surface obtained by adsorbing 0.8 HBr per nm² on the bare (001) face of anatase TiO₂, surface area of 1.28 nm² per cell
functional: r2SCAN+rVV10
remark: a rebuilt layer, which a real surface needn't reach; the starting surface has a lower form
shift of the vacuum level from the unmodified surface (against the potential deep in the slab): 0.57 eV